First-principles data

- CuLi₂ (space group P4/mmm): HSE06 (remark: doubtful: it includes the strain energy of another functional's geometry) formation energy per atom 0.02 eV atom⁻¹
- Pd₂ReTi₃ (space group P4/mmm): PBEsol elastic stiffness coefficient c33 188.8 GPa, elastic stiffness coefficient c44 75.09 GPa, Poisson's ratio νH in the Hill approximation 0.376, longitudinal sound velocity vl (polycrystalline) 5.064 km s⁻¹, transverse sound velocity vt of the polycrystalline aggregate 2.257 km s⁻¹, Debye characteristic temperature from elastic data 306.5 K
- W3Ta (space group Pmm2): r2SCAN+rVV10+SOC calculated band-gap energy 0.00 eV
- Al₃CuRu₂ (space group Cmmm), at 5 GPa: r2SCAN+SOC atomic volume 12.8 A^3/atom
- CdMgSe₂TeZn (space group P1): sX-LDA (remark: doubtful: it includes the strain energy of another functional's geometry) alloy formation enthalpy from the Cm parent compounds MgZn₂Se₂Te and MgCd₂Se₂Te 1.399 meV/atom
- lithium aluminum telluride (space group P3m1): r2SCAN atomic volume 26.6 A^3/atom
- AlNbO₆Pb₂ (space group Fm-3m): r2SCAN a 7.847 Å, calculated density 8.665 g/cm3, average nearest-neighbour interatomic distance 2.104 Å, smallest first-neighbour distance of lead 2.774 Å, distance from Pb to its farthest first-shell neighbor 2.774 Å
- MgSnO3 (space group P21/m), -1.5% biaxial strain in the (001) plane: HSE06+D3(BJ) (remark: without LO-TO splitting) maximum zone-center phonon frequency (no LO-TO splitting) 806 cm-1
- Al₂CaGa₄ (space group I4/mmm), on the lattice of CaMg2Ga4: HSE06 (remark: doubtful: the k-mesh, or the interpolation on it, may be too coarse) electronic density of states near the Fermi level (within about 0.2 eV) 0.418 states/eV per atom
- delafossite YCuO2 (space group R-3m), +3% shear strain between [11-20] and [1-100]: PET-OMat-S+D3(BJ) (machine-learned potential) average lattice thermal conductivity at room temperature 15.55 W m-1 K-1, κL perpendicular to c at room temperature 13.93 W m-1 K-1, κL along the c axis at room temperature 18.78 W m-1 K-1, average lattice thermal conductivity of the isotopically pure crystal at room temperature 15.68 W m-1 K-1
- BaCaCdSe₃ (space group Cmcm): PBEsol hole eff. mass (directional harmonic avg.) 0.406 m₀
- AgPt₂Zn (space group P4/mmm), at 6 GPa: SOGGA electronic density of states near the Fermi level (within about 0.2 eV) 0.321 states/eV per atom
- IrTaZr₂ (space group P4₂/mmc): HSE06 atomic volume 18.5 A^3/atom
- BiSbSc₂ (space group P6₃/mmc), +0.5% biaxial strain in the (0001) plane: HSE06 electronic density of states near the Fermi level (within about 0.2 eV) 0.142 states/eV per atom, strain energy 0.472 meV/atom, half-trace of the in-plane stress tensor (compression negative) 0.541 GPa
- CaSiF6 (space group Fm-3m): r2SCAN formation energy per atom -3.77 eV atom⁻¹ [lab value: CaSiF6 (tetragonal): formation enthalpy -2824 kJ/mol (298.15 K)]
- Cu₃Rh (space group Immm): SevenNet-0 (machine-learned potential) largest normal-mode wavenumber at the simulation cell's Brillouin-zone center 251.9 cm-1
- Cs2AlCl5 (space group P4/mmm): HSE06 lowest zone-center optical phonon frequency (negative if imaginary) -123.1 cm-1
- SnSiO4 (space group Cmmm), -4.5% biaxial strain in the (001) plane: r2SCAN calculated smallest direct gap 3.809 eV
- LiLuS₂ (space group I4₁/amd): r2SCAN atomic volume 19.4 A^3/atom
- BBaF₂GaO₃ (space group P6₃/m): HSE03 calculated band-gap energy 6.93 eV
- LuN₂V (space group P6₃/mmc): HISS lowest zone-center optical phonon frequency (negative if imaginary) 80.70 cm-1
- InAlPSb (space group Pmm2), at 1 GPa: B3PW91 calculated band-gap energy 1.30 eV
- Ge₄MnTi₇ (space group C2/m): PET-OMat-S (machine-learned potential) (remark: doubtful: the cell and its end members may not have kept one structure) alloy formation enthalpy from the I4/mmm parent compounds Mn₂Ge and Ti₂Ge -57.63 meV/atom
- Tl7Sn3 (space group C2/m): r2SCAN formation energy per atom 0.07 eV atom⁻¹